crystal & symmetry & case & theory & remark & result \\
\hline
Cd4Hg2SeS5 & P3m1 & +3% biaxial strain in the (11-20) plane & r2SCAN meta-GGA & - & strain energy 12.47 meV/atom; mean in-plane stress (negative in compression) 2.564 GPa \\
WMo6CrN8 & Pm & +2% biaxial strain in the (001) plane & PET-OMat-S (machine-learned potential) & - & strain energy 15.37 meV/atom; mean in-plane stress (negative in compression) 12.01 GPa \\
TaW & No. 65 & uniaxial [010] strain of -4.5%, laterally clamped & EAM (force field) & - & strain energy 46.29 meV/atom; uniaxial stress (tension positive) -20.47 GPa \\
Mn2FeCo & No. 25 & uniaxial [001] strain of +2%, laterally clamped & MACE-MPA-0 (machine-learned potential) & - & strain energy 4.311 meV/atom; uniaxial stress (tension positive) 6.307 GPa \\
Rh2Co3Cu3Al8 & No. 25 & applied [100]–[010] shear of +2.25% & PET-OMat-S (machine-learned potential) & - & strain energy 2.159 meV/atom; tangential stress 2.405 GPa \\
LiGaGe & No. 186 & (0001) plane strained biaxially by +1% & DFT (PBEsol) & - & strain energy 1.684 meV/atom; mean in-plane stress (negative in compression) 1.532 GPa \\
Bi3SbTe6 & No. 160 & (0001) plane strained biaxially by -1% & DFT-LDA & - & strain energy 1.444 meV/atom; mean in-plane stress (negative in compression) -0.738 GPa \\
rock-salt tantalum carbide & No. 225 & ε_[111] = -2%, uniaxial & PET-MAD-S 1.6 (machine-learned potential) & - & strain energy 3.255 meV/atom; uniaxial stress (tension positive) -4.593 GPa \\
YGa3O6 & No. 146 & (0001) plane strained biaxially by -1% & GFN1-xTB (tight binding) & - & strain energy 1.682 meV/atom; mean in-plane stress (negative in compression) -2.774 GPa \\
SnSi2O6 & No. 5 & ε_[100] = -1%, uniaxial & rigid-ion Morse (force field) & doubtful: it relaxed to a cell whose proportions differ from the given one's by over 8% & strain energy 0.218 meV/atom; uniaxial stress (tension positive) -0.407 GPa \\
Mg7La & No. 123 & (001) plane strained biaxially by -2% & DFT-LDA & doubtful: it includes the strain energy of another functional's geometry & strain energy -0.650 meV/atom \\
BiS2 & C2/m & +0.8% uniaxial strain along [100] & MACE-MPA-0+D3(BJ) (machine-learned potential) & - & strain energy 0.300 meV/atom; uniaxial stress (tension positive) 0.521 GPa \\
Sc3InGa2N6 & P3m1 & -1.2% biaxial strain in the (0001) plane & DFT (PBEsol) & - & strain energy 4.834 meV/atom; mean in-plane stress (negative in compression) -6.117 GPa \\
Ga2S2Te & I41md & -3.6% biaxial strain in the (001) plane & MACE-MPA-0+D3(BJ) (machine-learned potential) & - & strain energy 15.47 meV/atom; mean in-plane stress (negative in compression) -2.830 GPa \\
VTaGe4 & Pmc21 & +2% uniaxial strain along [001], other dimensions held & SevenNet-0 (machine-learned potential) & - & strain energy 4.146 meV/atom; uniaxial stress (tension positive) 3.965 GPa \\
Al2NP & R3m & -1.5% biaxial strain in the (0001) plane & MACE-MPA-0 (machine-learned potential) & - & strain energy 4.553 meV/atom; mean in-plane stress (negative in compression) -3.196 GPa \\
W3Ge2Si4 & Fmm2 & +1.2% uniaxial strain along [010] & SevenNet-l3i5 (machine-learned potential) & - & strain energy 1.870 meV/atom; uniaxial stress (tension positive) 3.488 GPa \\
hexagonal GST-147 & - & (0001) plane strained biaxially by -2.4% & r²SCAN+rVV10 & - & strain energy 9.695 meV/atom; mean in-plane stress (negative in compression) -2.082 GPa \\
alpha-quartz SiO2 & P3221 & +1.6% biaxial strain in the (0001) plane & SCAN & doubtful: it includes the strain energy of another functional's geometry & strain energy -1.570 meV/atom \\
10H-ZnS & P63mc & -3% uniaxial strain along [1-100], other dimensions held & Stillinger-Weber (force field) & - & strain energy 7.943 meV/atom; uniaxial stress (tension positive) -4.960 GPa \\
Pb2FeNbO6 & P4/mmm & +1.5% shear strain between [001] and [100] & PET-OMat-S (machine-learned potential) & - & strain energy 0.490 meV/atom; tangential stress 0.867 GPa \\
YSc2In2N5 & No. 160 & (0001) plane strained biaxially by +1.6% & PET-OMat-S (machine-learned potential) & - & strain energy 7.575 meV/atom; mean in-plane stress (negative in compression) 5.802 GPa \\
MgCd2S3 & No. 186 & (10-10) biaxial strain, ε∥ = +2%, ε⊥ = 0 & DFT (PBE) & - & strain energy 6.441 meV/atom; mean in-plane stress (negative in compression) 2.224 GPa \\
Sn2Ge5Se7 & No. 12 & ε_[001] = -1%, uniaxial & SevenNet-l3i5 (machine-learned potential) & - & strain energy 0.352 meV/atom; uniaxial stress (tension positive) -0.459 GPa \\